Calculated properties

At the SCAN level, Ga3AlN3P in P3m1 (+6.75% shear strain between [0001] and [1-100]) shows a density of states within about 0.2 eV of the Fermi level of 0.053 states/eV per atom.
At the DFT (PBE) level, TiCu<sub>2</sub>Pt in F-43m shows a computed band gap of 0.00 eV.
According to DFT (PBEsol), Ca in P6<sub>3</sub>/mmc (remark: without LO-TO splitting) has a highest zone-center phonon frequency of 155 cm⁻¹.
According to HSE06+D4, In2GaAlO6 in Cm (+1% biaxial strain in the (001) plane) has a computed band gap of 2.95 eV.
At the r2SCAN+rVV10 level, Sn<sub>2</sub>K<sub>2</sub>H<sub>5</sub>Br in P4/mmm (external pressure of 1 GPa) shows a volume of 20.0 Å³ per atom.
According to DFT (PBEsol), LiScS2 in R-3m (-3% biaxial strain in the (0001) plane) has a computed smallest direct gap of 2.304 eV.
At the HSE06@PBE level, ZnO in F-43m (uniaxial [111] strain of +1.5%) shows a computed smallest direct gap of 2.410 eV. Experiment gives unstrained ZnO (zinc blende, F-43m) a band gap of 3.27 eV.
According to AM05, L12 Ni<sub>3</sub>Ge (external pressure of 6 GPa) (remark: doubtful) has a density of states within about 0.2 eV of the Fermi level of 0.474 states/eV per atom.
At the DFT (LDA) level, SnZnCu<sub>2</sub>O<sub>4</sub> in P-3m1 shows a volume of 12.6 Å³ per atom.
At the DFT (LDA) level, FeBa<sub>3</sub>N<sub>3</sub> in P6<sub>3</sub>/m shows a net magnetic moment of 0.00 μB per atom.
According to DFT (PBE), GeSi<sub>2</sub>C<sub>3</sub> in P6<sub>3</sub>mc has a lowest optical phonon at the zone centre (negative if imaginary) of 102.6 cm⁻¹, a mean electronic relative permittivity of 7.415, a long-wavelength refractive index (mean over directions) of 2.723 and a birefringence (extraordinary less ordinary index) of 0.052.
According to DFT (r2SCAN), novgorodovaite (CaCH<sub>2</sub>O<sub>3</sub>Cl) ((001) biaxial strain, ε = -1%) has an energy relative to the unstrained cell of 1.349 meV/atom and a mean in-plane stress, positive in tension of -1.555 GPa.
At the rev-vdW-DF2 level, VMo<sub>3</sub>Se<sub>4</sub>Te<sub>4</sub> in Cm shows a volume of 22.7 Å³ per atom.
At the DFT (PBEsol) level, NiFe in R-3m (-1% uniaxial strain along [0001]) shows a mean transverse strain of 0.217 %.
At the DFT (PBEsol) level, VTi<sub>4</sub>CN<sub>4</sub> in Immm ((001) biaxial strain, ε = -1%) shows a computed band gap of 0.00 eV.
According to DFT (PBEsol), Al4P2AsSb in Pmm2 (-3% biaxial strain in the (010) plane) has a lattice constant a of 3.904 Å, a lattice constant b of 8.240 Å, a lattice constant c of 5.511 Å, a density of 3.433 g/cm³, a mean distance to the nearest neighbour of 2.400 Å and a shortest distance from Al to its first shell of neighbours of 2.359 Å.